1. Ga<sub>4</sub>AlPAs<sub>4</sub> (R3m, No. 160): GGA-PBEsol computed direct gap E<sub>g</sub>,dir 0.695 eV
2. MgZn5O6 (P3m1): HSE06 computed direct gap E<sub>g</sub>,dir 2.751 eV